We ran r2SCAN+rVV10 on rock-salt YSb (Fm-3m) (metal: Li) and found that its reduction potential vs. Li is 0.19 V and its Li capacity of the first reduction step is 127 mAh/g.